When zirconium ruthenium carbide (ZrRu3C) [#221] is calculated with MACE-MPA-0 (machine-learned potential) (remark: without LO-TO splitting), the highest-frequency Γ mode without LO–TO splitting is 408 cm^-1.

We ran HSE06 on intermetallic Ti3Au [#123] (+2% biaxial strain in the (001) plane, other dimensions held) (remark: without LO-TO splitting) and found that its highest-frequency Γ mode without LO–TO splitting is 247 cm^-1.

When intermetallic MgAuZn2 [#119] is calculated with r²SCAN (remark: without LO-TO splitting), the highest-frequency Γ mode without LO–TO splitting is 262 cm^-1.

When Ga4B2As3Sb3 [#156] (+1.5% biaxial strain in the (0001) plane, other dimensions held) is calculated with PBEsol (remark: without LO-TO splitting), the highest-frequency Γ mode without LO–TO splitting is 617 cm^-1.

When MgBeSn2P2As2 [#1] (+3% biaxial strain in the (001) plane, other dimensions held) is calculated with PET-OMat-S (machine-learned potential) (remark: without LO-TO splitting), the highest-frequency Γ mode without LO–TO splitting is 467 cm^-1.

When yttrium aluminum fluoride (YAlF6) [#225] is calculated with PET-OMat-S (machine-learned potential) (remark: without LO-TO splitting), the highest-frequency Γ mode without LO–TO splitting is 638 cm^-1.

We ran HSE06 on scandium rhodium nickel boride (ScRh2NiB) [#123] (+3% biaxial strain in the (110) plane, other dimensions held) (remark: without LO-TO splitting) and found that its highest-frequency Γ mode without LO–TO splitting is 507 cm^-1.

When BeZn4Te5 [I-4m2] is calculated with r²SCAN (remark: without LO-TO splitting), the highest-frequency Γ mode without LO–TO splitting is 454 cm^-1.

We ran GAM on rubidium gallium hydride (RbGaH4) [#216] (remark: without LO-TO splitting) and found that its highest-frequency Γ mode without LO–TO splitting is 1769 cm^-1.

We ran PBEsol on intermetallic AlYZn4 [#191] (remark: without LO-TO splitting) and found that its highest-frequency Γ mode without LO–TO splitting is 226 cm^-1.

We ran PBEsol on VMoPd [P4/nmm] (remark: without LO-TO splitting) and found that its highest-frequency Γ mode without LO–TO splitting is 270 cm^-1.

We ran r²SCAN on BaOsO3 [Pm-3m] (at 16 GPa) (remark: without LO-TO splitting) and found that its highest-frequency Γ mode without LO–TO splitting is 675 cm^-1.